DFT results

Formula	System	Functional	Remark	Result
bond cleavage in CH₃OH* yielding CH₃O* and H* on the (0001) facet of Ru after preadsorption of 1.3 C5H4Et per nm²	1.59 nm² surface supercell	harmonic transition-state theory on RPBE//rev-vdW-DF2	-	log10 of the forward rate constant in s⁻¹ (200 °C) 5.4; log10 of the forward rate constant in s⁻¹ (300 °C) 6.6; log10 of the forward rate constant in s⁻¹ (400 °C) 7.5; log10 of the backward rate constant in s⁻¹ (300 °C, per site at unit coverages) 6.0
SiH₂I₂* dissociation to SiHI₂* + H* at the (111) surface of molybdenum	-	harmonic transition-state theory on optB88-vdW//rev-vdW-DF2	the same calculation in rev-vdW-DF2 missed its lab check on barriers; the path may rise further; it probably has a faster way to split; only an estimate, as no saddle converged	log10 of the forward rate constant in s⁻¹ (200 °C) 6.7; log10 of the forward rate constant in s⁻¹ (300 °C) 7.8; log10 of the forward rate constant in s⁻¹ (400 °C) 8.5; log10 of the backward rate constant in s⁻¹ (300 °C, per site at unit coverages) -10.8; log10 of the reaction probability per collision from the gas (300 °C) 0.0